Simulation summary

The (101) surface of CoSn2 intermetallic (space group I4/mcm, tetragonal) (t_film = 10.2 Å) was studied in vdW-DF-C09, where its density of states within about 0.2 eV of the Fermi energy equals 0.758 states/eV per atom.

Within r2SCAN, a (100) thin film of MgScHf intermetallic (approximately 8 Å thick, with Ag on the outermost Mg sites) is found to have a density of states within about 0.2 eV of the Fermi energy of 1.268 states/eV per atom.

Within r2SCAN, TaPtSe2Te2 (space group Pm) (remark: doubtful: the average over energy may be far from the value at the Fermi level itself, and can even change the other way) is found to have a density of states within about 0.2 eV of the Fermi energy of 0.511 states/eV per atom.

Within r2SCAN, the (11-20) surface of vanadium palladium silver sulfide (V2PdAgS4) (space group P-3m1, trigonal) (t_film = 6.2 Å) is found to have a density of states within about 0.2 eV of the Fermi energy of 0.393 states/eV per atom.

The (11-20) surface of TiPt2Al4 intermetallic (space group R-3m, rhombohedral) (t_film = 10.7 Å) was studied in PBEsol, where its density of states within about 0.2 eV of the Fermi energy equals 0.494 states/eV per atom and its maximum site-projected spin moment equals 0.000 μ_B.

Rh8Pt intermetallic (space group I4/mmm, tetragonal) was studied in LDA, where its density of states within about 0.2 eV of the Fermi energy equals 1.396 states/eV per atom.

CaBSi (space group P-6m2, hexagonal) was studied in r2SCAN-L, where its density of states within about 0.2 eV of the Fermi energy equals 0.326 states/eV per atom and its average Fermi velocity equals 6.002 10⁵ m/s.

The (100) surface of Pd2CuAl intermetallic (space group I4/mmm, tetragonal) (t_film = 8.0 Å) was studied in PBEsol (remark: doubtful), where its density of states within about 0.2 eV of the Fermi energy equals 0.396 states/eV per atom.